Calculated properties

| Formula | Space group | Case | expt. | Method | Remark | Result |
|---|---|---|---|---|---|---|
| (Si_MoV_S) pair in suspended monolayer 2H-MoS₂ | - | - | - | r²SCAN+rVV10 + spin-orbit coupling | such values missed their lab check | (+/0) level relative to the valence band maximum 0.07 eV; (+/0) level's depth below the conduction band minimum 1.66 eV; ε(+1/0) vs. vacuum -6.05 eV; (0/-) level relative to the valence band maximum 1.24 eV; (0/-) level's depth below the conduction band minimum 0.49 eV; ε(0/-1) vs. vacuum -4.88 eV |
| beta-Ga2O3 | C2/m | C on O's site next to Zr on Ga's site, in its lowest form at each charge | - | r²SCAN | the pair may not be bound; its two charges lie on unlike sites or axes; not checked against measurements | (+/-) level relative to the valence band maximum 2.36 eV; linear pressure coefficient of ε(+1/-1) − E_VBM 19 meV/GPa; pressure coefficient of the depth of the (+1/-1) charge transition level below the conduction band edge 26 meV/GPa |
| zinc-blende ZnS | #216 | substitutional Ag impurity at the Zn site (AgZn), net spin 1 μB at charge 0 and 0 μB at charge -1 | ZnS (phase not stated): defect level above the valence band = 720 meV (for Ag, acceptor) | HISS | this method missed its lab check | (0/-) level relative to the valence band maximum 0.70 eV; (0/-) level's depth below the conduction band minimum 3.22 eV |
| 2H-WSe₂ | - | substitutional C impurity at the W site (CW) | - | HSE | - | (-/2-) level relative to the valence band maximum 1.21 eV; (-/2-) level's depth below the conduction band minimum 0.31 eV |
| ZrSiO₄ | #141 | interstitial Mg atom (Mgᵢ) | - | DD-RSH-CAM | the carriers may be the host's own; a lower state may be missing; this method missed its lab check | (2+/+) level relative to the valence band maximum 6.16 eV; (2+/+) level's depth below the conduction band minimum 1.84 eV; (+/0) level relative to the valence band maximum 6.70 eV; (+/0) level's depth below the conduction band minimum 1.30 eV |
| GaAl3P4 | P-43m | W on Al's site, an ordered alloy | - | G0W0@r²SCAN + r²SCAN relaxation energies | spin-orbit coupling matters here, and is left out; less sure for a partly filled d or f shell; not converged with the cell's size; not checked against measurements | (0/-) level relative to the valence band maximum 2.36 eV |
| ZnGaInO₄ | #10 | Hf–vacancy complex (HfIn–VGa), with its cations ordered, on the In site with 6 O neighbours at a mean 2.19 Å, net spin 1 μB at charge -1 and 0 μB at charge -2 | - | DD-r²SCAN | - | (-/2-) level relative to the valence band maximum 2.10 eV; (-/2-) level's depth below the conduction band minimum 1.98 eV |
| luzonite Ga₀.₇₅Al₀.₂₅As | #215 | substitutional Ni impurity at the Al site (NiAl), an ordered alloy | - | DD-RSH-CAM | may be too deep; less sure for a partly filled d or f shell; this method missed its lab check | (0/-) level relative to the valence band maximum 0.05 eV; (0/-) level's depth below the conduction band minimum 1.84 eV |
| an extra La atom in amorphous HfSiO4 | - | mean over cells' lowest sites | - | r²SCAN | not checked against measurements; a learned potential made the glass; charge or spin leaves the guest in some cells; a charge between them is left out, as it didn't stay on the guest | (3+/+) level relative to the valence band maximum 3.34 eV |
| monoclinic ZrO₂ | - | Ca–H complex (Ca_Zr–Hᵢ), in its lowest form at each charge | - | DD-r²SCAN | the pair may not be bound; not checked against measurements | (-/3-) level relative to the valence band maximum 4.88 eV; linear pressure coefficient of ε(-1/-3) − E_VBM 17 meV/GPa; pressure coefficient of the depth of the (-1/-3) charge transition level below the conduction band edge -15 meV/GPa |
| Mo interstitial in a-GeS₂ | - | mean over cells' lowest sites | - | HSE06 on r²SCAN geometries | not checked against measurements; a learned potential made the glass; the guest binds to a flaw of the glass in some cells | (+/0) level relative to the valence band maximum 0.82 eV |
| α-TeO2 | P41212 | Gd on Te's site | - | HSE | the host's gap may be too narrow; not checked against measurements; 4f levels left out | (2+/+) level relative to the valence band maximum 0.87 eV; (2+/+) level's depth below the conduction band minimum 3.32 eV; (+/-) level relative to the valence band maximum 0.96 eV; (+/-) level's depth below the conduction band minimum 3.24 eV |
| sphalerite-type CdTe | - | substitutional Li impurity at the Cd site (LiCd) | - | DD-RSH-CAM | spin-orbit coupling matters here, and is left out; a charge may not be stable; this method missed its lab check | (+/-) level relative to the valence band maximum 0.08 eV; (+/-) level's depth below the conduction band minimum 1.88 eV |
| cubic SrTiO3 | Pm-3m | Ir on Sr's site | - | HSE | spin-orbit coupling matters here, and is left out; less sure for a partly filled d or f shell; the host's gap is unsure | (+/-) level relative to the valence band maximum 2.45 eV; (+/-) level's depth below the conduction band minimum 0.88 eV |
| Mn interstitial in a-Si₃N₄ | - | mean over cells' lowest sites | - | DD-PBE0 on r²SCAN geometries | not checked against measurements; a learned potential made the glass; the guest binds to a flaw of the glass in some cells; charge or spin leaves the guest in some cells | (3+/2+) level relative to the valence band maximum 0.31 eV |
| BiSbTe3 | P2/m | Cu on Bi's site, an ordered alloy | - | r²SCAN+rVV10 with HSE06 band edges + a hydrogenic model with r²SCAN's band mass | an unsure finite-size correction; spin-orbit coupling matters here, and is left out; less sure for a partly filled d or f shell; this method missed its lab check | (0/-) level relative to the valence band maximum 0.00 eV; (0/-) level's depth below the conduction band minimum 0.60 eV; (-/2-) level relative to the valence band maximum 0.00 eV; (-/2-) level's depth below the conduction band minimum 0.60 eV |
| MgO | #225 | vacant Mg site (VMg), net spin 2 μB at charge 0 and 1 μB at charge -1 | - | r²SCAN | less sure for a partly filled level; this method missed its lab check | (0/-) level relative to the valence band maximum 0.29 eV; (0/-) level's depth below the conduction band minimum 5.40 eV |
| ordered In₀.₂₅Al₀.₇₅P | #215 | substitutional Cd impurity at the Al site (CdAl), an ordered alloy | - | DD-RSH-CAM | a charge may not be stable; this method missed its lab check | (+/0) level relative to the valence band maximum 0.24 eV; (+/0) level's depth below the conduction band minimum 2.31 eV; (0/-) level relative to the valence band maximum 0.43 eV; (0/-) level's depth below the conduction band minimum 2.12 eV |
| diamond-cubic Ge | - | Bi–vacancy complex (BiGe–VGe), in its lowest form at each charge | - | HSE | the spin is unsure | (-/2-) level relative to the valence band maximum 0.43 eV; linear pressure coefficient of ε(-1/-2) − E_VBM 5 meV/GPa; pressure coefficient of the depth of the (-1/-2) charge transition level below the conduction band edge 45 meV/GPa |
| YAl3N4 | Cm | Br on N's site, an ordered alloy, on the 2a site with 4 Al neighbours at a mean 2.02 Å | - | HSE | a lower state may be missing; the host's gap may be too narrow; not converged with the cell's size | (2+/0) level relative to the valence band maximum 3.48 eV; (2+/0) level's depth below the conduction band minimum 0.25 eV |
| cubic Y₂O₃ | - | substitutional Ir impurity at the Y site (IrY), on the 8a site with 6 O neighbours at a mean 2.28 Å | - | G0W0@r²SCAN + r²SCAN relaxation energies | spin-orbit coupling matters here, and is left out; less sure for a partly filled d or f shell; an unsure finite-size correction; the carriers may be the host's own; a charge may not be stable; the host's gap may be too narrow; not converged with the cell's size; not checked against measurements | (3-/4-) level relative to the valence band maximum 5.53 eV |
| wurtzite AlN | - | Hf–vacancy complex (HfAl–VN), in its lowest form at each charge | - | DD-r²SCAN | not checked against measurements | (0/-) level relative to the valence band maximum 4.90 eV; linear pressure coefficient of ε(0/-1) − E_VBM 8 meV/GPa; pressure coefficient of the depth of the (0/-1) charge transition level below the conduction band edge 36 meV/GPa |
| B-Nb2O5 | C2/c | interstitial F | - | r²SCAN with HSE06 band edges | a lower state may be missing; a charge may not be stable; the host's gap is unsure; the carriers probably lie mostly on the host's atoms; the guest may have taken a host atom's site | (4+/3+) level relative to the valence band maximum 1.16 eV; (4+/3+) level's depth below the conduction band minimum 2.90 eV; (3+/2+) level relative to the valence band maximum 1.16 eV; (3+/2+) level's depth below the conduction band minimum 2.90 eV |
| 2H-MoTe₂ | #194 | interstitial Ag atom (Agᵢ) | - | r²SCAN+rVV10 with HSE06 band edges | a lower state may be missing; less sure for a partly filled d or f shell; may be too deep; only probably shallow | (+/0) level relative to the valence band maximum 1.13 eV; (+/0) level's depth below the conduction band minimum 0.06 eV |